Simulation summary

Compound & Symmetry & System & Theory & Remark & Result \\
\hline
monoclinic HfO2 & - & Sn–H defect pair (Sn_Hf–H_i), spin state with total moment 0 μB for defect charge -1 and 1 μB for defect charge -2, metastable form of the defect at charge -2 & r2SCAN + one-dimensional multiphonon theory with HSE06 coupling & one charge is never the lowest (negative U); the pair isn't bound at some charges; such values missed their lab check badly, and real capture can be far faster & direct MPE electron capture cross section at 300 K (initial charge -1) 7.7e-19 cm² \\
interstitial oxygen in amorphous gallium zinc oxide (Ga:Zn = 5:1) & - & - & r²SCAN & a learned potential made the glass; not checked against measurements; a lower hop is often missed & standard deviation over sites of the lowest single-hop barrier (charge -2, the spare oxide ion moves on) 0.24 eV \\
alpha-quartz SiO2 & P3221 & Au on Si's site, in its lowest form at each charge & HSEsol & depends on the cell's size; not checked against measurements & trace of the relaxation volume tensor for q = -1, E_F at the VBM 45.9 Å^3; relaxation volume (charge state -1, electron reservoir at the CBM) 29.3 Å^3; rate of change of the formation energy with equibiaxial tensile strain in (001), charge -1, Fermi level at the top of the valence band -125 meV/%; rate of change of the formation energy with uniaxial-stress tensile strain along [100], q = -1, Fermi energy at the valence band edge, lowest value over orientations -87 meV/%; upper limit over orientations of the formation energy vs. tensile strain slope, uniaxial stress along [100], charge -1, Fermi energy at the valence band edge 3 meV/% \\
ZnF2(110) & - & reaction Zn(dmae)* + F* + Hdmae(g) → Zn(dmae)2* + HF(g) (dmae = 2-dimethylaminoethoxide) at a top Zn atom (originally bonded to 5 F), surface unit cell of 1.65 nm² & HSE06-D3(BJ)//r2SCAN+rVV10 & not checked against measurements; a state may be metastable & energy of reaction for ligand uptake -0.51 eV \\
Zn substituting for Rh at the Σ3 (111)[1-10] symmetric tilt grain boundary in RhAl with the CsCl structure & - & one impurity atom per 0.61 nm² & GGA-PBEsol & not checked against measurements; the solute relaxes over 1 Å off that site & lowest segregation energy, referenced to a substitutional site in bulk RhAl (negative values favour segregation) -1.33 eV \\
AlAs & - & C–Te defect pair (C_As–Te_As), charge state 0 & r²SCAN & - & Bader charge on a single Al atom at 1.4 Å from the defect centre 2.04 e; average net Bader charge of 2 aluminum atoms at a distance of 2.8 Å from the defect centre 2.06 e; average net Bader charge of 2 aluminum atoms at a distance of 3.4 Å from the defect centre 1.97 e; Bader charge on a single Al atom at 3.8 Å from the defect centre 2.06 e; average net Bader charge of 2 arsenic atoms at a distance of 4.4 Å from the defect centre -1.98 e; Bader charge on a single Al atom at 4.5 Å from the defect centre 1.97 e \\
one C atom on free-standing monolayer h-BN with a four-atom hole (one B and its three neighbours) & - & - & r2SCAN+rVV10 & r2SCAN+rVV10 missed the one such barrier measured; bonds of the sheet break open; the top is no saddle, but the path's highest minimum; only between two bound sites, not for getting free; leaving the opening costs more & penetration barrier through the sheet from the landing site 0.00 eV \\
Al6Re & Cmcm & stoichiometric crystal & r2SCAN + transition-state theory with r2SCAN vibrations & this method missed its lab check on diffusion in compounds; a lower path may exist & -d ln D/d(1/k_BT) at 300 °C, D being the net-transport (not tracer) diffusivity of Al along b 1.95 eV; log10 D_Al (cm²/s) at 100 °C, ∥ b, net transport, not tracer -28.1; log10 D_Al (cm²/s) at 300 °C, ∥ b, net transport, not tracer -18.9; log10 D_Al (cm²/s) at 400 °C, ∥ b, net transport, not tracer -16.3; D_0,b(Al), net-transport diffusion coefficient, not tracer 0.02 cm²/s; activation volume for net-transport (non-tracer) diffusion of Al along the b axis 0.65 atomic volumes \\
4H-CSi & - & F–Ga defect pair (F_C–Ga_Si), 4H polytype, charge +2, on the Si site with 4 C at 1.89 to 1.90 Å and the C site with 4 Si at 1.89 Å, atom: F with 2 Si at 1.88 to 2.06 Å and 1 Ga at 2.36 Å, part of the defect & r²SCAN & - & QTAIM atomic charge of F in the ground state -0.93 e \\
an O vacancy with added 2 H near the interface of SiO2 on Si(001) (model 2) & - & 0.8 Å into the Si from interface 1 & r²SCAN & one site in one model; shallow levels aren't counted & thermodynamically stable charge state across the entire band gap of Si 0.00 e \\
the reaction AlCl3* → AlCl2* + Cl* on Al/Ir-terminated IrAl(110) precovered with 7.8 Cl per nm² & - & 1.02 nm² cell & harmonic transition-state theory on optB88-vdW//rev-vdW-DF2 & the same calculation in rev-vdW-DF2 missed its lab check on clean surfaces' barriers; the layer rearranges into a higher form than its reference, and a lower one may exist; only an estimate, as no saddle converged; may be too fast, as any rise to the separated fragments isn't counted & decadic logarithm of the reactive sticking coefficient at 300 °C in the absence of blocking by the layer -17.4 \\
bixbyite In2O3 & Ia-3 & Sn–vacancy defect pair (Sn_In–V_In), first In site 6-coordinate by O, mean 2.18 Å, second In site 6-coordinate by O, mean 2.19 Å, spin-only moments 1 μB (charge +1) and 0 μB (charge 0) & r2SCAN + one-dimensional multiphonon theory with HSE06 coupling & one charge is never the lowest (negative U); a lower electronic state was found; other routes probably dominate; such values missed their lab check badly, and real capture can be far faster & direct MPE electron capture cross section at 300 K (initial charge +1) 2.2e-18 cm² \\
abstraction reaction WOCl4 + GeH3 → WOCl3 + GeH3Cl in the gas phase & - & - & PBE0-D3(BJ)//ωB97X-D3(BJ) & the same calculation in ωB97M-V missed its lab check on transition metals' reaction enthalpies; strong spin-orbit coupling is left out & enthalpy of reaction at 298 K -118.8 kJ/mol \\
otherwise clean InN(11-20) surface & - & reaction H2(g) + Cl* → H* + HCl(g) (exchange with a surface group; the molecule's H atom bonds to the surface group's Cl atom, and the rest of the molecule stays on the surface) at a surface In atom, with an H-terminated N neighbour, 1.40 nm² supercell & rev-vdW-DF2//r2SCAN+rVV10 & not checked against measurements & pre-reaction adsorption energy, negative when bound -0.09 eV; energy of the separated products relative to the separated reactants 1.18 eV \\
an α-In2Se3-type monolayer of In2Se2Te (Se-In-Se-In-Te from the bottom) & - & the polar form is the one with its fourfold metal below, uniform polarization reversal at fixed lattice, starting with the fourfold metal below and sixfold above, s is the path length over all atoms & r2SCAN+rVV10 & not checked against measurements; rough, as the gap is nearly or fully closed & height of the central anion above the average metal height at s = 2.72 Å -0.05 Å; height of the central anion above the average metal height at s = 3.12 Å -0.15 Å; height of the central anion above the average metal height at s = 3.52 Å -0.24 Å; height of the central anion above the average metal height at s = 3.91 Å -0.32 Å; height of the central anion above the average metal height at s = 4.29 Å -0.38 Å; height of the central anion above the average metal height at s = 4.68 Å -0.42 Å \\
Ga2O3 in the amorphous phase & - & O atom (bonded to 3 Ga; 2.43 Å from the defect) at interstitial H (charge +1; as a hydroxyl; nearest metals Ga at 2.4 Å, Ga at 2.5 Å, Ga at 2.5 Å, Ga at 2.6 Å and Ga at 3.0 Å) & HSE06 on r2SCAN geometries & such values missed their lab check; a learned potential made the glass & nuclear quadrupole coupling constant C_Q of ¹⁷O 4.57 MHz \\
hafnon (HfO4Si) & - & Pb-for-Si substitution (Pb_Si) & r2SCAN with HSE06 band edges + a polaron self-interaction correction & spin-orbit coupling matters here, and is left out; the host's gap may be too narrow; the carriers probably lie mostly on the host's atoms & charge-state transition level (1+/0) referenced to the VBM 0.85 eV; charge-state transition level (1+/0) under the CBM 6.40 eV \\
HfF4(-111) & - & reaction Hf(NMe2)2* + 2 F* → Hf vacancy + HfF2(NMe2)2(g) at a top Hf atom (originally bonded to 6 F), surface unit cell of 1.78 nm² & HSE06-D3(BJ)//r2SCAN+rVV10 & not checked against measurements; a state may be metastable & E_des(etch product) 3.40 eV \\
HfO4Zr & Pc & C-for-O substitution (C_O), 2Hf+2Zr-coordinated O site (mean 2.19 Å), net spin polarization 1 μB in the +5 charge state and 0 μB in the +4 charge state & DD-r2SCAN & it has rearranged away from the named sites; one charge is never the lowest (negative U); an unsure charge correction; a lower structure may be missing; the host also self-traps holes; such barriers missed their lab check, and real ones can be far lower & classical activation energy for hole capture at charge +4, from the CC diagram 0.06 eV; E_b (Marcus), hole capture, q = +4 0.04 eV \\
a free-standing (001) film of 6 cation layers cut from monoclinic (P21/c) HfO2 & - & 2×1 cell, bare, doped with 2 Nd for Hf and 1 O vacancy per 53 Å² cell, dopants in the second cation layer & r2SCAN+rVV10 & not checked against measurements & effective coordination number averaged over Nd sites 6.1; average Nd–ligand distance in the first coordination shell 2.387 Å; avg. Nd partial charge (Bader) 2.13 e; shortest interatomic distance d(Nd–Nd) 3.65 Å; minimum Nd–oxygen vacancy separation 1.72 Å; average change in host bond vectors far from the dopant sites 0.03 Å \\
first intermediate in the aqueous cleavage of the Si-O bond of Si(NH2)3-OSiH3 (a cluster model of silicon oxynitride) by HF2⁻ with NH4⁺ & - & 3 further explicit waters, etchant at 1 mol/L, its parts already together, associative path; at this point: adduct & ωB97M-V/SMD//B3LYP-D4 & - & Si(central)–O(leaving) Wiberg index 0.65; charge of the central Si in Knizia's intrinsic atomic orbital scheme 1.80 e; charge of the departing O atom in the intrinsic atomic orbital basis -1.03 e; Wiberg bond order of the new Si–F bond 0.47 \\
silicon (100)-(2×1) with a single fluorine on each dimer atom & - & etch step (*Ge)2(*SiF)SiF + F(g) → Si-F-Si, with the radical bridging the two atoms whose bond has parted (F• breaking the Si-Si dimer bond; Ge in place of two of the site's Si neighbours), surface unit cell of 1.18 nm² & HSE06-D3(BJ)//r2SCAN+rVV10 & not checked against measurements; the product isn't quite the equation's & lowest reaction energy found among the sites, separated reactants to product -3.84 eV \\
antipolar orthorhombic (Pbca) ZrO2 with Si on 6.25% of the cation sites and Sn on 6.25% of the cation sites & - & stress-free, one quasi-random Zr28Si2Sn2O64 cell & r2SCAN+rVV10 & - & mean atomic charge of Si from Bader analysis 3.27 e; mean atomic charge of Zr from Bader analysis 2.69 e; mean atomic charge of Sn from Bader analysis 2.59 e; mean atomic charge of O from Bader analysis -1.36 e \\
gaseous Sr(O2CH) & - & name: (formato)strontium & binary-encounter-Bethe (BEB) theory on Hartree-Fock orbitals with an ωB97M-V threshold & this method missed its lab check & σ_max (total electron-impact ionization) 8.85 Å² \\